Simulation summary

SrCaZrTiO6 (I-4); r2SCAN+D3(BJ) (remark: doubtful: the cell and its end members may not have kept one structure); excess enthalpy over a mechanical mixture of I4/m Sr2ZrTiO6 and I4/m Ca2ZrTiO6 2.735 meV/atom